BiSb5Se6Te3 (Cm) by r²SCAN+D3(BJ) => mean interlayer d-spacing 9.865 Å